Computed values

[r2SCAN] CaCu5-type lanthanum pentanickel: density = 8.57 g/cm³, energy above competing phases = -43 meV/atom, cohesive energy = 4.75 eV/atom, states at Fermi level = 0.70 per eV per atom; vs experiment: density 8.3 g/cm³
[r2SCAN] orthorhombic Mg2Pd3Au in Pmmm, treated as non-magnetic: energy of formation = -0.56 eV/atom
[r2SCAN] orthorhombic Pr3Cu4Sn4 in Immm: phonon-limited resistivity at 300 K along the best direction = 16.73 μΩ cm
[r2SCAN] tetragonal Ta5GaSn2 in I4/mcm, (211) surface plane: work function = 4.05 eV
[r2SCAN+rVV10] CdSiSb2 in I-42d, (110) surface: ionization energy = 4.93 eV
[r2SCANh] monoclinic hafnium molybdate in C2/c (remark: without LO-TO splitting): top optical phonon = 1052 cm-1
[r2SCAN+rVV10] monoclinic CsCd2Br5 in P21/m: energy of formation = -1.25 eV/atom
[r2SCANh] Pb2Ti3O8 in P21/m: calculated band gap = 3.42 eV
[HSE06] triclinic Cs2K2Cd3O5 in P-1: calculated band gap = 2.56 eV
[r2SCAN, for the best-conducting or the mean polarisation] rhombohedral Y2In2S in R-3m (remark: above a zero of ε1 at 5.99 eV that is too damped to count): energy of the lowest plasmon for the best-conducting or the mean polarisation = 12.68 eV
[r2SCAN+rVV10] CaCuN in P4/mmm: density = 4.30 g/cm³, energy above competing phases = 90 meV/atom, cohesive energy = 4.31 eV/atom
[r2SCAN] tetragonal LaNi4Zn8 in I4/mmm: phonon-limited resistivity at 300 K along the best direction in r2SCAN = 21.55 μΩ cm